Computed values

- Be₃Zr₃Si₂B in Fdd2, orthorhombic: DFT (r2SCAN) bulk modulus 153 GPa
- Sr3MnGe4As2 in P-3m1: DFT (r2SCAN) bulk modulus 50 GPa
- nickel(II) pyrophosphate in C2/c, monoclinic: r2SCAN+U bulk modulus 127 GPa
- Cr₂₅Ge₃ in P4̄m2, tetragonal: DFT (r2SCAN) bulk modulus 70 GPa
- Fe2IrPt2 in I4/mmm: DFT (r2SCAN) bulk modulus 237 GPa
- PtPd₂Co₂Fe in Amm2, orthorhombic: DFT (r2SCAN) bulk modulus 193 GPa
- dicobalt boride in P6₂22, hexagonal: DFT (r2SCAN) bulk modulus 282 GPa
- AuWTiHf in P4/nmm, tetragonal: DFT (r2SCAN) bulk modulus 179 GPa
- Fe₂NaSbO₆ in Pbcm, orthorhombic: r2SCAN+U bulk modulus 150 GPa
- AuNbN2 in R-3m: DFT (r2SCAN) bulk modulus 210 GPa
- magnetoplumbite-type barium hexaferrite: r2SCAN+U bulk modulus 182 GPa
- VTi₂CN₂ in Immm, orthorhombic: DFT (r2SCAN) bulk modulus 276 GPa
- Rh₆ScY₄Ge₆ in Im3̄m, cubic: DFT (r2SCAN) bulk modulus 131 GPa
- Mg₂Bi₂PbAg₂Ba₂Te₆ in R3̄m, rhombohedral: r2SCAN+rVV10 bulk modulus 30 GPa
- NiVY in P4̄m2, tetragonal: DFT (r2SCAN) bulk modulus 88 GPa
- SrTmCuFeO5 in P4mm: r2SCAN+U bulk modulus 133 GPa